First-principles data

At the HSE06 ΔSCF on r2SCAN+rVV10 geometries level, a Si atom (bonded to H and 3 N, and to N of the surface) of intact adsorbed SiH(NMe2)3 on β-Si3N4 (0001) surface without adsorbates (coverage 0.67 per nm²) (remark: not checked against measurements; the surface is metastable, as it has a lower form; at best metastable, as a reacted form is lower) shows a core-level Si 2p3/2 binding-energy shift relative to Si bonded to H and 3 N in gaseous SiH(NMe2)3 of 1.99 eV.
According to PBEsol ΔSCF on r2SCAN+rVV10 geometries, a Si atom (bonded to H and 2 Cl, and to 3 Ru of the surface) of intact adsorbed SiCl2 on ruthenium (0001) bearing a complete H adlayer in the fcc positions (coverage 0.99 per nm²) (remark: not checked against measurements; a bond of the surface opens) has a XPS chemical shift of Si 2p3/2 vs. Si bonded to 2 Cl in SiCl2(g) (adsorbate-free surface work function added) of -3.28 eV.